Calculated properties

## (100)-oriented N1 Nb2 Zr1 surface (space group P4/nmm), 6.6 Å film
hybrid DFT (HSE06) results
work function Φ: 3.4 eV

## Ag4 Zr1, thin (001)-oriented layer, about 14 Å thick ({110} on the underlying cubic axes), with Cd for the outermost Ag
HSE12+SOC results
work function Φ: 3.9 eV

## Ba3Sr2Ca (space group Cmmm), (100) surface, 9.9 Å film
DFT (r2SCAN) results
work function Φ: 2.4 eV

## (101)-oriented Ga4 La9 surface (space group I4/m), 4.7 Å film
DFT-PBEsol results
work function Φ: 2.8 eV

## NbMo2Pt (space group Ama2), (110) surface, 4.1 Å film
hybrid DFT (HSE06) results
work function Φ: 4.3 eV

## (100)-oriented Ca1 Pd2 Zn2 surface (space group I4/mmm), 6.1 Å film
hybrid DFT (HSE06) results
work function Φ: 3.8 eV

## (0001)-oriented Fe1 Ni3 surface (space group P6_3/mmc), 8.0 Å film
DFT (r2SCAN) results
work function Φ: 5.1 eV

## (110)-oriented Ir4 Ni1 Y5 surface (space group P4/mmm), 9.4 Å film
r2SCAN+rVV10 results
work function Φ: 3.6 eV

## Ni1 Pd1 Ta1 Te3, neutral tantalum vacancy defect in a sheet, 36-atom cell
DFT-PBEsol results
work function Φ: 4.6 eV

## (11-20)-oriented Ge1 Ir1 Ti1 surface (space group P-6m2), 10.6 Å film
hybrid DFT (HSE06) results
work function Φ: 4.6 eV

## (110)-oriented tetragonal rutile vanadium dioxide surface, 12.8 Å film
DFT-PBEsol results
work function Φ: 5.4 eV
measured: VO2 (P21/c): work function = 4.81 eV

## (110)-oriented Ga1 Ir1 Mg1 Ti1 surface (space group F-43m), 19.7 Å film
DFT (LDA) results
work function Φ: 4.1 eV